{"compound": "SnBaGeAs2", "space_group": "No. 105", "system": "temperature: 300, bands: hse06, carriers: electrons, doping: 19", "method": "AMSET without the carriers' screening of phonons (r²SCAN's bands fitted to HSE06's, with spin-orbit coupling)", "mobility of electrons at 300 K by AMSET [cm²/(V s)]": 94, "mobility of electrons at 300 K by AMSET along the second-best axis [cm²/(V s)]": 120, "share of polar phonons in the pure crystal's scattering of electrons at 300 K [%]": 99, "rate at which polar phonons scatter electrons in the pure crystal at 300 K [per ps]": 59.2, "mobility with 10¹⁹ electrons per cm³ at 300 K by AMSET [cm²/(V s)]": 79, "conductivity with 10¹⁹ electrons per cm³ at 300 K by AMSET [S/cm]": 127}
{"compound": "Ir3Rh2AgSb4Te8", "space_group": "No. 147", "method": "r²SCAN+rVV10", "density [g/cm³]": 9.61, "energy above competing phases [meV/atom]": 46, "cohesive energy [eV/atom]": 4.21, "states at Fermi level [per eV per atom]": 0.11}